{"formula": "I2Mg", "sg": "#166", "case": "2D sheet, 1-layer slab", "xc": "DFT-LDA", "ionization potential [eV]": 6.8}
{"formula": "BrN3Pb", "sg": "#11", "xc": "hybrid DFT (HSE06)", "remark": "doubtful", "electron effective mass m* [m_e]": 0.64}
{"formula": "Al3BiGaP3", "sg": "#160", "xc": "DFT (r2SCAN)", "elastic stiffness coefficient c44 [GPa]": 39.20, "Poisson's ratio (Voigt–Reuss–Hill average)": 0.254, "polycrystalline longitudinal elastic wave velocity vl [km/s]": 5.688, "S-wave velocity of the polycrystalline material [km/s]": 3.266, "θD^el [K]": 380.0}
{"formula": "NaBaHgBi", "sg": "F-43m", "case": "(110) surface, 11.3 Å film", "xc": "DFT (PBEsol)", "electron affinity (EA) [eV]": 2.5}
{"formula": "Li4Cl3Br", "sg": "Pm-3m", "case": "Hg substituting for Li (next to 6 Cl), 1 in 16", "xc": "DFT-LDA", "remark": "doubtful: it includes the strain energy of another functional's geometry", "substitution energy [eV]": 4.3}
{"formula": "CuLa2Pt4Si3", "sg": "#21", "case": "Ge replacing Si (Ge_Si) (5-fold site), site fraction 1/9", "xc": "SevenNet-0 (machine-learned potential)", "substitution energy [eV]": 0.3}
{"formula": "NbSn2(101) surface", "sg": "#140", "case": "10.8 Å thick", "xc": "DFT (r2SCAN)", "DOS near EF (about ±0.2 eV) [states/eV per atom]": 0.613}
{"formula": "NbPt6Ta2W3", "sg": "#12", "xc": "PET-OMat-S (machine-learned potential)", "formation energy from the elements [eV atom⁻¹]": -0.4}
{"formula": "LuPb2", "sg": "I4/mmm", "case": "(101) surface, 14.5 Å film", "xc": "MS-B86bl", "DOS near EF (about ±0.2 eV) [states/eV per atom]": 0.740}
{"formula": "ZrV6Mn2", "sg": "C2/m", "xc": "hybrid DFT (HSE06)", "calculated band gap [eV]": 0.0}
{"formula": "GaRu3Ti2(10-10) surface", "sg": "#164", "case": "7.4 Å thick", "xc": "DFT (r2SCAN)", "mean distance to the closest neighbouring atom [angstrom]": 2.535, "slab thickness between the outermost nuclei [angstrom]": 6.090, "shortest nearest-neighbor distance [angstrom]": 2.492}
{"formula": "TaNbCN", "sg": "P3m1", "case": "Cl substituting for N (site 3 of 3), 1 in 12", "xc": "DFT (r2SCAN)", "DOS near EF (about ±0.4 eV) [states/eV per atom]": 0.358}
{"formula": "NaO6RuSr3", "sg": "#167", "case": "Mn replacing Ru (Mn_Ru), site fraction 1/4", "xc": "PBEsol+DMFT", "remark": "not the ground state", "maximum dynamically screened moment of a d shell in the paramagnetic state [Bohr magnetons]": 3.001, "maximum equal-time d-shell moment [Bohr magnetons]": 3.224}
{"formula": "Ga6Te3SeS2", "sg": "Cm", "case": "sheet, 2 layers", "xc": "HSE12s", "remark": "doubtful", "ionization potential [eV]": 5.5}
{"formula": "HgLi2SnTe4", "sg": "#121", "case": "Sb replacing Sn (Sb_Sn), site fraction 1/4", "xc": "hybrid DFT (HSE06)", "remark": "doubtful: it includes the strain energy of another functional's geometry", "substitution energy [eV]": 1.2}
{"formula": "Zr2InAl", "sg": "P4/mmm", "case": "(110) surface, 4.3 Å film", "xc": "HISS", "calculated band gap [eV]": 0.0}
{"formula": "ordered Hg0.5Zn0.5O(11-20) surface", "sg": "#166", "case": "9.6 Å thick", "xc": "DFT (PBEsol)", "surface energy γ [J m⁻²]": 0.5}
{"formula": "Hf5N6Y", "sg": "#12", "case": "neutral N self-interstitial (N_i), supercell of 36 atoms", "xc": "DFT (r2SCAN)", "displacement d_max of the most displaced host atom [angstrom]": 0.355}
{"formula": "H6SrTe", "sg": "#12", "xc": "DFT (r2SCAN)", "remark": "doubtful", "electron effective mass m* [m_e]": 0.30}
{"formula": "Cd2HgMg3Te6", "sg": "#156", "xc": "DSH", "calculated largest gap near EF [eV]": 1.796, "calculated gap between the highest occupied and lowest unoccupied levels [eV]": 1.796}
{"formula": "Ca3Cu4Si2", "sg": "#12", "xc": "AM05", "remark": "doubtful: it includes the strain energy of another functional's geometry", "formation energy from the elements [eV atom⁻¹]": -0.2}
{"formula": "BiCa2S(11-20) surface", "sg": "#166", "case": "6.0 Å thick", "xc": "DFT-LDA", "E_vac − EF [eV]": 2.6}
{"formula": "Sc4Se3Si(100) surface", "sg": "#139", "case": "10.8 Å thick", "xc": "hybrid DFT (HSE06)", "calculated band gap [eV]": 0.0}
{"formula": "Ba3NiS4", "sg": "R-3c", "xc": "DFT (r2SCAN)", "magnetic moment per atom [μ_B/atom]": 0.2}